When the (110) surface of MgAgSn [I4/mmm] (6.8 Å film) is calculated with DFT (LDA), the work function is 4.06 eV.

We ran HSE12s on a mercury dopant on an aluminum site (site 3 of 3) in orthorhombic Sc2InAl3N6 [Pmm2, #25] (1/12 substitution) and found that its theoretical widest gap near the Fermi level is 1.066 eV, its theoretical gap between filled and empty levels is 1.066 eV, its net spin moment of the cell is 1 μB and its largest spin moment on one atom is 0.191 μB.

When a neutral zinc-site vacancy in tetragonal RuNi6Zn [P4/mmm, #123] (32-atom supercell, elemental reference states) is calculated with DFT-PBEsol (remark: doubtful: the cells may be in different spin or electronic states, so their differences needn't come from the stated change), the defect formation energy is 2.37 eV.

We ran vdW-DF3-opt2 on a niobium dopant on a zirconium site (site 1 of 2) in trigonal HfZrSe2Te2 [P3m1, #156] (1/6 substitution) and found that its density of states within about 0.4 eV of the Fermi level is 0.345 states/eV per atom.

We ran rev-vdW-DF2 on the (010) surface of SrCa5S6 [C2/m] (18.1 Å film) and found that its electron affinity is 2.86 eV.

When the (110) face of B20 PdAl (3.4 Å thin film) is calculated with MACE-MPA-0 (machine-learned potential), the surface energy is 1.48 J/m².

When a calcium dopant on a strontium site in tetragonal SrPdSn3 [I4mm, #107] (1/5 substitution) is calculated with DFT-PBEsol, the substitution energy is 0.48 eV.

When a neutral lanthanum-site vacancy (14-fold site) in tetragonal La5Ag2Sn [I4/mcm, #140] (32-atom supercell, elemental reference states) is calculated with PET-OMAD-S (machine-learned potential), the defect formation energy is 1.38 eV.

When a neutral selenium-on-sulfur antisite in orthorhombic BaLaCuS2Se [Cmcm, #63] (36-atom supercell, elemental reference states) is calculated with optB88-vdW (remark: doubtful: it includes the strain energy of another functional's geometry), the defect formation energy is 0.59 eV.

We ran DFT-PBEsol on neutral carbon at an interstitial site in cubic Ti3AuH3 [Pm-3n, #223] (28-atom supercell, elemental reference states) and found that its defect formation energy is 2.01 eV.

We ran DFT (r2SCAN) on As substituting for P in Ag3PO4 [R3c] (1 in 8) and found that its theoretical widest gap near the Fermi level is 0.863 eV and its theoretical gap between filled and empty levels is 0.863 eV.

When orthorhombic BaCaSnAsP [Cmc21, #36] is calculated with DFT (r2SCAN), the theoretical band gap is 0.72 eV.